Q: What does r²SCAN+rVV10 give for Cd2TeS (P-4m2)?
A: The formation energy is -0.6 eV per atom.

Task: estimate the DFT (r2SCAN) result for Tm2GeTe (R-3m, No. 166).
Answer: volume 26 Å³ per atom

Task: estimate the DFT (r2SCAN) result for Hf5NiSn3 (P63/mcm, No. 193).
Answer: bulk modulus 126 GPa

Q: What does DFT (PBEsol) give for the (10-11) surface of Ni3Pt4 (R3)?
A: The surface energy is 2.4 J/m².